First-principles data

Calculations on SnReMoS6 (space group P3m1) with r2SCAN+rVV10 yield an average volume per atom of 20 Å³/atom. Calculations on ZnAg2Au3 (space group #65) (-0.5% uniaxial strain parallel to [100]) with r2SCAN yield an average volume per atom of 17 Å³/atom. Calculations on C6H4N2O4 (space group #14) (at 4.5 GPa) with SCAN+rVV10 (remark: doubtful) yield a harmonic mean of the directional hole effective masses of 2.422 m₀. Calculations on AgK2Rb3Sb2 (space group #166) with evGW0@r2SCAN yield a computed band gap of 1.9 eV. Calculations on Ga2AgS3Cl (space group #8) with DD-r2SCANH yield a computed minimum direct energy gap of 3.136 eV. Calculations on C6H4ClP3 (space group P-1) with HISS yield a computed minimum direct energy gap of 1.380 eV. Calculations on MnCu4Zn5 (space group P4/mmm) with PBEsol yield a unit-cell parameter a of 2.666 Å, a unit-cell edge length c of 17.48 Å, a calculated density of 8.506 g/cm³ and an average nearest-neighbor distance of 2.567 Å. Calculations on hafnium oxide (space group #31) ([100], [010] shear strain component = +1.12%) with PBEsol yield a computed band gap of 3.7 eV. In the lab, unstrained HfO2 (phase not stated) shows a band gap of 6.0 eV. Calculations on SnLa3Mg2 (space group #65) (+2.4% uniaxial strain parallel to [010]) with r2SCAN yield a longest La bond length in the first coordination shell of 4.014 Å and an average transverse strain of -0.685 %. With r2SCAN+D3(BJ), we obtain for C10H9N3 (space group P-1) (at 1.5 GPa) a harmonic mean of the directional hole effective masses of 2.459 m₀. Calculations on InSiO (space group #166) with PBEsol yield a heat of formation of -0.7 eV/atom. With PBEsol, we obtain for CoMnTi4 (space group #65) a bulk elastic modulus of 159 GPa. Calculations on Sn2Ag2Sr (space group #129) with PET-MAD-S 1.6 (machine-learned potential) yield a heat of formation of -0.4 eV/atom. Calculations on MgBa2SeO6 (space group #225) ((001) plane strained biaxially by -1.2%) with PBEsol yield a median photon energy of the optical transitions of 9.188 eV, a ΔE vs. the undeformed cell of 2.712 meV/atom and a ⟨σ∥⟩ (tension positive) of -2.731 GPa. Calculations on Al2CoPt2FeMn2 (space group #115) with PBEsol yield a softest optical mode frequency at q = 0 (negative if unstable) of 86.11 cm^-1. With PBEsol, we obtain for ZnNi3Y2Ge4 (space group #115) (at 16 GPa) an average volume per atom of 14 Å³/atom. Calculations on AgNi7 (space group #225) (at the lattice parameters of Cu7Ag) with r2SCAN yield a net magnetic moment μ of 0.6 Bohr magnetons per atom. With rVV10, we obtain for C6BrCl2N3O6 (space group #5) (at 1.5 GPa) (remark: doubtful) an effective mass of electrons of 5.62 m₀. With HSE06+D3(BJ), we obtain for C2H2N4O12 (space group #14) ((010) plane strained biaxially by +1.2%) (remark: doubtful) a harmonic mean of the directional hole effective masses of 3.928 m₀. With r2SCAN+D3(BJ)-ATM, we obtain for HfSn2O4 (space group #135) a heat of formation of -2.4 eV/atom. Calculations on Cu5Ag2 (space group #139) (I4/mmm symmetry prior to optimization) with r2SCAN yield an average volume per atom of 13 Å³/atom. Calculations on ZnHgMg2S4 (space group #8) (+3% biaxial strain in (010), no Poisson relaxation) with HSE06 yield a computed minimum direct energy gap of 2.160 eV, a median photon energy of the optical transitions of 7.190 eV, a ΔE vs. the undeformed cell of 17.07 meV/atom and a ⟨σ∥⟩ (tension positive) of 3.882 GPa. With r2SCAN, we obtain for Cu3Bi (space group P63/mmc) a heat of formation of 0.2 eV/atom. Calculations on PbCuLa (space group #186) (+1.5% biaxial strain in (10-10), no Poisson relaxation) with r2SCAN yield a near-Fermi-level density of states (DOS, window half-width ≈ 0.2 eV) of 0.208 states/eV per atom, a ΔE vs. the undeformed cell of 5.022 meV/atom and a ⟨σ∥⟩ (tension positive) of 2.029 GPa.